Q: What does r2SCAN meta-GGA give for Sn6Ag4Ba (P-6m2)?
A: The energy width ΔE of the hyperbolic window is 0.00 eV and the average interband dielectric loss factor ε″ over the 800–2500 nm band is 74.

Task: estimate the r2SCAN meta-GGA result for BePt2Lu (Cmcm).
Answer: total DOS at the Fermi energy calculated with SOC 0.29 per eV per atom and cohesive energy with SOC 5.65 eV per atom

Task: estimate the r2SCAN+U shifted to the HSE06 gap result for V3YRa2O8 (Cmmm).
Answer: calculated energy difference ΔE (absorption onset minus band gap) 0.09 eV, direct optical absorption onset E_onset at 10 μm⁻¹ 2.45 eV, 589 nm absorption coefficient due to k-conserving transitions 1.9 per μm and maximum theoretical PV efficiency for a 0.5-micrometer-thick absorber (direct absorption only) 27.6 %

Q: What does r2SCAN meta-GGA give for ZrPt9Sb2 (P4/mmm)?
A: The Zr-4d N(E_F) per eV per Zr atom is 0.20, the Pt-5d N(E_F) per eV per Pt atom is 0.54, the Sb-5s N(E_F) per eV per Sb atom is 0.045 and the Sb-5p N(E_F) per eV per Sb atom is 0.56.

Q: What does r2SCAN meta-GGA give for Ga5Cu2Y (Immm)?
A: The energy width ΔE of the hyperbolic window is 0.00 eV and the average interband dielectric loss factor ε″ over the 800–2500 nm band is 49.

Task: estimate the r2SCAN meta-GGA result for Y2MgPt3Si4 (P-4m2).
Answer: elastic shear modulus 56.3 GPa, modulus of elasticity 149 GPa, Poisson ratio (ν) 0.32, crystallographic density D_x 8.49 g/cm^3, incompressibility K 139 GPa and universal anisotropic index 0.33

Q: What does r2SCAN+rVV10 give for ZnSrBaTe3 (Pnma)?
A: The calculated minimum direct band gap is 1.69 eV and the calculated electronic band gap E_g with SOC included is 1.44 eV.

Task: estimate the HSE06 hybrid DFT result for EuPSe3 (P2_1/c).
Answer: calculated minimum direct band gap 2.15 eV

Q: What does r2SCAN meta-GGA give for Ga9Ca5 (Cmcm)?
A: The 4s-projected electron count per Ga site in the occupied bands is 1.2, the Ga 4s-band center vs. E_F (occupied states) is -6.64 eV, the 4p-projected electron count per Ga site in the occupied bands is 2.6 and the Ga 4p-band center vs. E_F (occupied states) is -2.80 eV.

Task: estimate the r2SCAN meta-GGA result for CrYC2 (P6_3/mmc).
Answer: magnetic moment 0.00 μB per atom

Task: estimate the r2SCAN meta-GGA result for AgPdLa2 (Amm2).
Answer: La-5d N(E_F) per eV per La atom 1.35, La-4f N(E_F) per eV per La atom 0.13, Pd-4d N(E_F) per eV per Pd atom 0.13 and Ag-4d N(E_F) per eV per Ag atom 0.058

Q: What does r2SCAN meta-GGA give for TiHf4N5 (I4/m)?
A: The 5d-projected electron count per Hf site in the occupied bands is 2.4, the Hf 5d-band center vs. E_F (occupied states) is -4.92 eV, the 3d-projected electron count per Ti site in the occupied bands is 2.6, the Ti 3d-band center vs. E_F (occupied states) is -3.05 eV, the 2p-projected electron count per N site in the occupied bands is 4.2 and the N 2p-band center vs. E_F (occupied states) is -5.78 eV.

Task: estimate the r2SCAN meta-GGA result for La3Ga8 (Immm).
Answer: average interband dielectric loss factor ε″ over the 800–2500 nm band 37

Task: estimate the r2SCAN+rVV10 shifted to the HSE06 gap result for C7H9Cl2GaN (C2/m).
Answer: refractive index along the b axis at 589 nm 1.63, real part of the refractive index at 589 nm with the electric field 6° off the a axis 1.79 and refractive index approximately perpendicular to (001) at a wavelength of 589 nm 1.86

Task: estimate the r2SCAN meta-GGA result for Hf2AuC (R-3m).
Answer: ε_1 at 633 nm -5.2 and absorptive part ε_2 of the complex permittivity for 633 nm light 14

Q: What does r2SCAN meta-GGA give for RhO2H (Pmn2_1)?
A: The ΔE(VB1–VB2) is 0.00 eV.

Task: estimate the r2SCAN meta-GGA result for Ra2LiIO6 (Fm-3m).
Answer: E above hull 0.0 meV atom⁻¹, atomization energy per atom 4.22 eV per atom, crystallographic density D_x 7.70 g/cm^3 and ΔH_f (incl. SOC) -1.923 eV per atom

Q: What does r2SCAN meta-GGA give for In3Ga8Al3 (Immm)?
A: The E_form is 0.08 eV per atom.

Q: What does r2SCAN+rVV10 shifted to the HSE06 gap give for PaCe3Li3Se8 (R-3m)?
A: The refractive index at 589 nm (E ⊥ c) is 2.58 and the refractive index along the c axis at 589 nm is 2.44.

Q: What does HSE06 hybrid DFT give for Fr5O6At (C2/m)?
A: The calculated minimum direct band gap is 2.28 eV, the calculated electronic band gap E_g with SOC included is 2.29 eV and the calculated minimum direct band gap with spin-orbit coupling is 2.29 eV.

Q: What does r2SCAN meta-GGA give for ZnRu6Zr5 (Immm)?
A: The average Bader volume of Zr is 12.7 Å^3, the average Bader volume of Ru is 20.5 Å^3 and the average Bader volume of Zn is 13.2 Å^3.

Q: What does r2SCAN+rVV10 give for HfTe (P4/nmm) (remark: metallic, and in good metals electrons carry most of the heat)?
A: The electronic part of the thermal conductivity (WF law, r2SCAN, 300 K) is 8.5 W/mK, the ratio of bulk modulus to shear modulus is 1.45, the longitudinal acoustic velocity is 3.18 km s⁻¹, the speed of sound (transverse waves) is 1.91 km s⁻¹, the average elastic wave velocity v_m is 2.11 km s⁻¹, the Debye temperature is 215 K and the minimal lattice thermal conductivity (k_min) is 0.46 W/mK.

Q: What does r2SCAN meta-GGA give for Rh3Mg2Y (P-3m1)?
A: The optical absorption per unit volume of a small spherical particle in water between 400 and 700 nm is 22 μm²/μm³ and the optical absorption per unit volume of a small spherical particle in water between 700 and 1350 nm is 5.6 μm²/μm³.

Q: What does r2SCAN meta-GGA give for TbDyO2CN2 (P3m1)?
A: The electron mass m* in the basal (ab) plane is 0.62 m_0 and the effective electron mass in the c direction is 1.3 m_0.

Q: What does r2SCAN meta-GGA give for FeV2Ge (Ama2) (remark: metallic, and in good metals electrons carry most of the heat)?
A: The ratio of bulk modulus to shear modulus is 1.69, the longitudinal acoustic velocity is 6.39 km s⁻¹, the speed of sound (transverse waves) is 3.67 km s⁻¹, the average elastic wave velocity v_m is 4.08 km s⁻¹, the Debye temperature is 520 K and the minimal lattice thermal conductivity (k_min) is 1.4 W/mK.

Q: What does r2SCAN shifted to the HSE06 gap give for IrPaBa2O6 (Fm-3m)?
A: The long-wavelength refractive index is 2.25, the ε_∞ is 5.07, the optical constant n at 589 nm is 2.34, the V_d is 19, the direct optical absorption onset E_onset at 1 μm⁻¹ is 3.79 eV and the calculated energy difference ΔE (absorption onset minus band gap) is 0.64 eV.

Q: What does r2SCAN meta-GGA give for Ag3Ti4 (I4/mmm) (remark: metallic, and in good metals electrons carry most of the heat)?
A: The ratio of bulk modulus to shear modulus is 2.56, the longitudinal acoustic velocity is 4.98 km s⁻¹, the speed of sound (transverse waves) is 2.52 km s⁻¹, the average elastic wave velocity v_m is 2.83 km s⁻¹, the Debye temperature is 327 K and the minimal lattice thermal conductivity (k_min) is 0.84 W/mK.

Task: estimate the r2SCAN+rVV10 result for C15H10BF2N3O2 (P-1).
Answer: boron electric field gradient (V_zz) 0.24 ×10²¹ V/m², boron electric field gradient (EFG) asymmetry parameter 0.75, magnitude of C_Q(B) 0.233 MHz and highest pure quadrupole resonance frequency of boron 0.127 MHz

Task: estimate the r2SCAN meta-GGA result for AuCu2Zr2 (P4/mbm).
Answer: ε_1 at 633 nm 3.2 and absorptive part ε_2 of the complex permittivity for 633 nm light 20

Q: What does r2SCAN+U give for Na3MnF6 (P21/c)?
A: The band gap pressure coefficient is -15.3 meV/GPa, the calculated bandgap volume deformation potential α_V is 0.79 eV, the calculated direct-gap volume deformation potential a_V is 0.78 eV, the logarithmic volume derivative of the magnetic moment is 0.05 and the incompressibility K is 51.8 GPa.

Q: What does r2SCAN meta-GGA give for AuNbHf (P4/nmm)?
A: The product of resistivity and electron mean free path along the least favourable axis is 18.7 ×10⁻¹⁶ Ω m².

Q: What does r2SCAN meta-GGA give for Sn7Ba2 (R-3m)?
A: The optical absorption per unit volume of a small spherical particle in water between 400 and 700 nm is 14 μm²/μm³ and the optical absorption per unit volume of a small spherical particle in water between 700 and 1350 nm is 2.7 μm²/μm³.